With DFT (r2SCAN), we obtain for the (401)/[010] symmetric tilt GB of rutile SnO2 (remark: not checked against measurements; a lower structure may exist) a σGB (grain boundary energy) of 1.421 J m-2 and a grain boundary excess volume per unit area of 0.21 Å.

Calculations on an In atom (bonded to 4 O; 3.60 Å from the defect) at an O vacancy holding one H (charge +1; as H on metal; the missing O was bonded to 1 Ga and 2 Zn; nearest metals Ga at 1.8 Å, Zn at 2.0 Å, Zn at 2.3 Å, Zn at 2.9 Å and Zn at 3.2 Å) in amorphous 5:1:3 indium-gallium-zinc oxide with HSE06 on r2SCAN geometries (remark: such values missed their lab check, which had only other elements; a learned potential made the glass) yield a C_Q(¹¹⁵In) of -315 MHz.

With DFT (r2SCAN), we obtain for a defect pair of S-site P and a H interstitial defect (P_S–H_i) in molybdenite (molybdenum disulfide) [P63/mmc, No. 194] (2H polytype, at the measured lattice, charge 0, C3v symmetry, local vibrational mode: the 2nd highest of 2, a bend or wag of H across its bond to P, 2-fold degenerate) a kinetic energy distribution (KED) fraction for the H atom in the defect of 0.91 and a kinetic energy distribution (KED) fraction for the P atom in the defect of 0.08.

Calculations on an unsaturated bond on a Si atom bonded to three C atoms, close to the interface of SiO2 on 4H-SiC(11-20) (0.8 Å into the 4H-SiC from interface 2, total charge 0, reaction: Si-H → H in one of that atom's back bonds) with RPBE + transition-state theory with a kT/h prefactor (remark: one path at one site in one model; an end point may not be fully relaxed; the same calculation in HSE06 missed its lab check) yield a log10 of the ZPE-corrected forward rate constant in s⁻¹ at 125 °C of -26.7 and a log10 of the ZPE-corrected forward rate constant in s⁻¹ at 400 °C of -10.3.

With HSE06 ΔSCF on r2SCAN geometries, we obtain for a native Ga interstitial (Ga_i) in gallium nitride (charge +3, atom: N with 5 Ga at 1.95 to 2.14 Å, 1.9 Å from the defect) (remark: such values missed their lab check) a N 1s core-electron binding energy shift (ΔCEBE) relative to the pristine lattice of 1.82 eV.

With DFT (PBEsol), we obtain for chemical (antisite) disorder in Al6Re [Cmcm, No. 63] (long-range order parameter 0.75, where 1 is ordered and 0 random) (remark: the perfect host distorts too) an atomic RMSD from ideal lattice sites of 0.26 Å and a largest principal strain against the perfect crystal at equal volume (in any cell, uncertain by up to 2 points) of 1.6 %.

With r2SCAN on r2SCAN+rVV10 geometries, we obtain for a Cl atom (bonded to Mo; one of 2 alike) of intact adsorbed MoO2Cl2 on (2×1)-reconstructed Si(100) surface with each dimer atom capped by one F (coverage 0.85 per nm²) (remark: a bond of the surface opens) a Bader effective charge of chlorine in the ground state of -0.44 e.

Calculations on an O atom (bonded to 2 Ga and 1 Zn at 1.84 to 2.04 Å) in amorphous InGaZnO4 of low density (5.24 g/cm³) (defect-free, quenched sample 4) with r2SCAN with semicore states (remark: such values missed their lab check; a learned potential made the glass) yield a C_Q(¹⁷O) of 6.13 MHz.

With r2SCAN+rVV10, we obtain for the reaction Si-C + H2O → Si-OH + H-C of one molecule with one Si-C bond in non-crystalline SiCN hydrogenated to 21 at.% H (cell formula Si46N32C26H28) (mean over 3 typical bonds) (remark: barely checked against measurements; the glass is a bond-switching model; this glass's gap and easiest reactions may be those of defects; probably about 0.2 eV too low, to judge by coupled cluster on molecules; many such bonds gave no path) an energy of the activated complex relative to the free gas and the bare glass of 1.60 eV.

With LC-ωPBE-D3(BJ)/SMD//B3LYP-D4, we obtain for the aqueous oxidation of the Si-H bond of Si(OH)-H on an edge of a ten-atom cage cut from silicon and capped with H, as on a (100) face (a cluster model of silicon) by H2O2 (3 further explicit waters, etchant at 1 mol/L, an alternative to the lowest path found, multistep oxidation) (remark: this method missed its lab check) an activation free energy at 25 °C (largest rise from the reactants or any earlier minimum) of 148.8 kJ mol⁻¹.

With HISS + transition-state theory with a kT/h prefactor, we obtain for three-coordinated Si defect (2 × Si, 1 × O neighbors) near the interface of Si(001) with a SiO2/HfO2 stack, SiO2 next to the Si (0.5 Å into the Si from interface 4, the lower (001) face of Si against SiO2, total charge +1, reaction: Si-H + H on an anion → bare Si + H2) (remark: one path at one site in one model; the same calculation in HSE06 missed its lab check) a log10 of the ZPE-corrected reverse rate constant in s⁻¹ at 125 °C of 4.9 and a log10 of the ZPE-corrected reverse rate constant in s⁻¹ at 400 °C of 8.4.

With PBEsol ΔSCF on HSE06 geometries, we obtain for an O atom (bonded to 2 Si at 1.62 Å with an angle of 132°; 3.8 Å from the defect's centre; 3.0 Å into the amorphous SiO2 from the interface) at a Si dangling bond (backed by three Si, a model of the Pb1 centre) with added Cl (charge 0; at the interface) in a stack of Si(001)–SiO2 interface (remark: atoms' shifts narrowly missed their lab check; one small model of the interface) an EB(O 1s, with defect) − EB(O 1s, same atom without defect) of -0.14 eV, an initial-state term of ΔEB(O 1s) relative to the same atom in the defect-free model of -0.10 eV and a final-state contribution to the O 1s core-level shift relative to the same atom without the defect of -0.04 eV.

With B3LYP-D4/C-PCM with no outer waters, we obtain for the [Al(C6H8N3O2)(H2O)3]²⁺ complex in water (octahedral, singlet, ligand bound by 1 amine N, 1 carboxyl O and 1 ring N, protonated at ring N; ligand, in any protonation state: L-histidinate) a maximum harmonic vibrational wavenumber of 3800 cm-1.

Calculations on the reaction AlH2(Cp)* → AlH(Cp)* + H* on Al/Co-terminated CoAl(110) with r2SCAN+rVV10//rev-vdW-DF2 (remark: the same calculation in rev-vdW-DF2 missed its lab check; the slab's lower magnetic state isn't used) yield an activation barrier relative to the adsorbed reactant of 0.05 eV and a transition-state energy referenced to the vapour-phase reactant of -4.49 eV.

Calculations on near-interfacial V_O in an amorphous HfO2/SiO2 bilayer, both layers amorphous (1.2 Å into the amorphous HfO2 from interface 1, total charge +1, reaction: H in the O vacancy → the vacancy + H on a nearby anion) with DFT (r2SCAN) (remark: one path at one site in one model; the products have a lower arrangement; not checked against measurements) yield an activation energy for the reverse reaction, Ea,r of 0.15 eV and a reaction energy ΔEr (EFS − EIS) of 2.90 eV.

Calculations on BH2N(C(CH3)(NCH3))(CH3)* → BHN(C(CH3)(NCH3))(CH3)* + H* on the Ru(10-15) surface with r2SCAN+rVV10//rev-vdW-DF2 (remark: not checked against measurements; a bond is so stretched that an adsorbate may be little more than its pieces) yield a reaction energy with each species adsorbed separately of -0.37 eV.

With r2SCAN+rVV10, we obtain for a substrate-free HfO2 film 8 cation layers thick, cut parallel to the (100) plane of the tetragonal P42/nmc crystal (indexed on a 3.6 × 3.6 × 5.2 Å cell, with 5 H2O taken up on each face per 37 Å² cell) (remark: the same calculation in HSE06 missed its lab check; it may have no barrier to the lower form; some molecules are loosely bound and turn easily; sensitive to the arrangement of H; only metastable; the k-mesh can miss a band edge) an IE from the bulk valence band edge (two-face mean) of 6.19 eV.

Calculations on the gas-phase dissociation Cu(acac)(N2)⁺ → Cu(N2) + acac⁺ (rearranged) (acac: acetylacetonato) with ωB97M-V//ωB97X-D3(BJ) (remark: not checked against measurements; a ligand is only loosely held, with no true bond) yield a ΔE of dissociation at 0 K of 4.59 eV.

Calculations on TiF4 + HI → TiF3I + HF (gas-phase protonolysis) with ωB97X-D3(BJ) yield a Ti–F interatomic distance for the bond that reacts in the first reactant of 1.74 Å, a Mayer's bond order for the reacting titanium-fluorine bond in the first-listed reactant of 0.98, a net charge on the Ti atom in reactant 1 by Hirshfeld partitioning of 0.84 e, an internuclear distance of the reacting H–I bond in the second reactant of 1.61 Å and a Mayer bond index for the H-I bond that reacts in the second reactant of 0.99.

Calculations on MoO2Cl2* on rutile TiO2(110) fluorinated with 5.2 on-top and 5.2 bridging F per nm² (coverage 0.87 per nm², intact) with HSE06-D3//r2SCAN+rVV10 (remark: not checked against measurements; depends on the slab's thickness; the surface is metastable, as it has a lower form) yield an adsorption energy E_ads (negative = exothermic) of -0.60 eV.

With PBE0-D3(BJ) on r2SCAN+rVV10 geometries, we obtain for the reaction B-C + H2O → B-OH + H-C of one molecule with one B-C bond in amorphous SiBCN with 8% H (modelled as Si28B24N54C8H10) (at one 1.64 Å bond picked for a low transition state and for a low product, with the attacked B bonded to 1 N and 2 C, and the leaving C to 2 B and 2 Si at angles of 91°, 117° and 121° to the bond) (remark: the glass is a bond-switching model; this glass's gap and easiest reactions may be those of defects; the molecule splits at another bond first) a theoretical zone-centre energy gap of the cell at the product geometry of 3.80 eV.

Calculations on O-site N (N_O) in alpha-quartz silica (charge +1, spin 1, about C1 symmetry) with r2SCAN on HSE06 geometries (remark: HSE06, which gave the structure, may spread the hole too far) yield a total spin population on the N atoms of 1.70 electrons, a total spin population on the O atoms of 0.32 electrons and a total spin population on the Si atoms of -0.02 electrons.

With transition-state theory on r2SCAN+rVV10, we obtain for the reaction N-H* + MoCp2H2 → N-MoH(C5H5)2* + H2 (MoCp2H2 = bis(cyclopentadienyl)dihydridomolybdenum) at a full inhibitor layer of acetylacetone (enol) (bound by Hacac + NH2* → C5H7O2* + NH3; 3.4 per nm²), less one molecule per cell, on NH2/NH-terminated amorphous Si3N4 (4.3 NH2/nm², 4.3 NH/nm²) (1.16 nm² cell, gas at 10 Pa) (remark: not checked against measurements; a spectator ligand has slipped on or left its metal; an unconfirmed saddle; its edge-sharing tetrahedra may be unusually reactive; one patch of a glass that a learned potential made; the separated products may be too high; the slab has a lower form; with estimated vibrations) a common logarithm of the net per-site reaction rate in s⁻¹ at 150 °C, competition from other reactions ignored of -32.7, a common logarithm of the net per-site reaction rate in s⁻¹ at 250 °C, competition from other reactions ignored of -26.8 and a common logarithm of the net per-site reaction rate in s⁻¹ at 350 °C, competition from other reactions ignored of -22.7.

Calculations on the reaction RhF6* + H* → RhF5* + HF* on Al/Rh-terminated RhAl(110) with r2SCAN+rVV10//rev-vdW-DF2 (remark: the same calculation in rev-vdW-DF2 missed its lab check; the surface itself rearranges; only an estimate, as no saddle converged; the top lies below the separated reactants or products) yield a reaction barrier referenced to the separately adsorbed reactants of -0.61 eV.

Calculations on Al_Ir at the (111) intrinsic stacking fault in iridium [Fm-3m, No. 225] with DFT (r2SCAN) yield a Bader charge of Al at the site nearest the fault plane of 2.32 e, a nearest-neighbor distance of Al on the site nearest the fault plane of 2.697 Å, a Q_Bader(Al), far from the fault of 2.32 e, a shortest interatomic distance to Al at a site far from the fault of 2.703 Å and a relaxation volume far from the fault of -0.7 Å³.

Calculations on the gas-phase ion-pair formation e⁻ + InPhCl2 → InCl2⁻ + Ph⁺ + e⁻ with r2SCAN-D4//ωB97X-D3(BJ) (remark: not checked against measurements) yield an Eth (thermochemical, 0 K) of 7.84 eV.

With DFT (LDA), we obtain for N-doped tetragonal (P42/nmc) ZrO2 with N on 3.12% of anion sites and charge-compensating O vacancies on 1.56% of O sites (clamped to the polar phase's (111) plane at -2% biaxial strain, in its own lowest orientation, Zr32O61N2 cell) (remark: not checked against measurements) a short lattice constant of the pseudocubic cell of 5.018 Å, an intermediate pseudo-cubic cell parameter of 5.019 Å and a longest pseudocubic lattice parameter of 5.093 Å.

With PBEsol on r2SCAN+rVV10 geometries, we obtain for a rutile TiO2/SiO2 (110) superlattice (1 and 1 cation planes in turn, stress-free, space group Pmm2, the ideal rutile cell's axes a ≤ b) (remark: not checked against measurements) a mean Z*aa(O) of -2.44 e, a mean Born charge of oxygen in the b direction of -2.44 e and a mean cc component of the Born effective charge tensor of O of -2.85 e.

Calculations on the fluorine-on-oxygen substitutional defect in amorphous indium-gallium-zinc oxide (In:Ga:Zn molar ratio of 2:1:1) (at an O site originally bonded to In at 2.10 Å, In at 2.17 Å, In at 2.19 Å, In at 2.38 Å) with DD-PBE0 (remark: a learned potential made the glass; not checked against measurements; one site in one model; the ion has left its site, so it's more like an interstitial near a neutral vacancy) yield a transition level ε(−/+) measured down from the CBM of -0.33 eV.

Calculations on gaseous RuI(CO)2 (name: dicarbonyliodoruthenium) with ωB97M-V//ωB97X-D3(BJ) yield an I 5p AO contribution to the ionized MO (vertical ionization) of 75 %, a Ru 4d AO contribution to the ionized MO (vertical ionization) of 16 %, a C 2p AO contribution to the ionized MO (vertical ionization) of 4 % and a r.m.s. radius of the orbital that loses an electron on vertical ionisation of 2.0 Å.

With HSE06 on r2SCAN+rVV10 geometries, we obtain for aluminum replacing hafnium paired with a vacancy of oxygen at the 180-degree domain wall on (010) in polar orthorhombic (Pca21) Hf0.5Zr0.5O2 (with the tetragonal pattern reversed and the polar layers in register, which is locally Pbca, cations ordered in planes that alternate along c, charge +1, defect at (0, 0, 0) and (0.25, -0.25, 0.25) of the non-polar parent's cell, 3-fold O site, one defect per 53 Å² of wall, wall moving with oxygen crossing the cation plane) (remark: not checked against measurements) a domain-wall motion barrier without the defect, for the same wall area of 0.849 eV.

With RPBE//r2SCAN+rVV10, we obtain for the reaction 1/2 O2(g) → O(surface) on 4H-SiC(0001), with one H on each top Si atom, after adsorbing 12.2 O per nm² (0.98 nm² cell) (remark: r2SCAN+rVV10 missed its lab check on metals; a rebuilt layer, which a real surface needn't reach; on the hexagonally stacked one of this polytype's two terraces) a mean ΔE_rxn from zero up to this coverage of -3.80 eV and a mean energy of reaction for raising the coverage from 6.1 per nm² to this value of -4.31 eV.